Simulation summary

## S2 Sr3 Te1 in Immm, interstitial H atom (H_i)
DD-RSH-CAM results
(+/-) CTL above the VBM: 1.89 eV
(+/-) CTL below the CBM: 1.37 eV

## α-quartz germanium oxide, substitutional B impurity at the Ge site (B_Ge)
r2SCAN results
(0/-) CTL above the VBM: 1.17 eV

## magnesium silicon diphosphide (MgSiP2) in Pna21, native P interstitial (P_i)
r²SCAN with HSE06 band edges results
remark: further charges may be stable
(3+/2+) CTL above the VBM: 0.41 eV
(3+/2+) CTL below the CBM: 2.14 eV
(2+/+) CTL above the VBM: 0.49 eV
(2+/+) CTL below the CBM: 2.05 eV
(+/0) CTL above the VBM: 1.02 eV
(+/0) CTL below the CBM: 1.52 eV

## zincblende gallium mononitride in F-43m, substitutional Mg impurity at the Ga site (Mg_Ga)
r²SCAN with HSE06 band edges results
remark: further charges may be stable
(0/-) CTL above the VBM: 0.41 eV
(0/-) CTL below the CBM: 2.60 eV
experiment: GaN (2H, P63mc): defect level above the valence band = 160 meV, or 0.16 eV (for Mg, 298 K, acceptor); GaN (P63mc): defect level below the conduction band = 0.597 eV (for Mg, trap from generic Mg-related defect, not the shallow acceptor)

## Ba1 Cu2 O2 in I41/amd, substitutional K impurity at the Ba site (K_Ba)
HSE06 results
(0/-) CTL above the VBM: 0.07 eV
(0/-) CTL below the CBM: 2.52 eV

## In4As3P in Pmm2, C on As's site, site 2g at 0 0.25 0.75
r²SCAN+rVV10 with HSE06 band edges results
(0/-) CTL above the VBM: 0.02 eV
(0/-) CTL below the CBM: 0.62 eV

## ordered Cd0.75Zn0.25O in Pmn21, interstitial H atom (H_i)
HSE06 results
(+/0) CTL above the VBM: 1.29 eV
(+/0) CTL below the CBM: 0.01 eV

## yttrium vanadate (YVO4) in Cmcm, native Y interstitial (Y_i)
HSE06 results
remark: further charges may be stable
(3+/2+) CTL above the VBM: 2.86 eV
(3+/2+) CTL below the CBM: 2.01 eV
(2+/+) CTL above the VBM: 3.21 eV
(2+/+) CTL below the CBM: 1.67 eV

## Ge1 O1 Sr3 in Pnma, substitutional N impurity at the O site (N_O)
HSE06 results
(0/-) CTL above the VBM: 0.00 eV
(0/-) CTL below the CBM: 0.73 eV

## CuPt-ordered Ga0.5Al0.5As, substitutional Mg impurity at the Ga site (Mg_Ga)
HSE06 results
(0/-) CTL above the VBM: 0.04 eV
(0/-) CTL below the CBM: 1.67 eV

## double perovskite barium yttrium tantalate in Fm-3m, interstitial H atom (H_i)
HSE06 results
remark: The perfect crystal gains by a distortion that a defect or a carrier set off in another calculation, so it is probably unstable at 0 K, and these numbers are for the undistorted form
(+/-) CTL above the VBM: 3.95 eV
(+/-) CTL below the CBM: 1.01 eV

## O9 Ta2 Te2 in P21/c, substitutional Tb impurity at the Te site (Tb_Te), 4e (0.46, 0.06, 0.83)
r²SCAN with HSE06 band edges results
remark: 4f levels left out
(3+/2+) CTL above the VBM: 0.88 eV
(3+/2+) CTL below the CBM: 3.79 eV